Calculated properties

K2MgGeS4 (C2, no. 5), (100) facet, 10.6-Å-thick slab by HSE06 => calculated band gap 3.49 eV
rubidium thioarsenate (Rb3AsS4) (I-43m, no. 217) by WC => calculated band gap 2.24 eV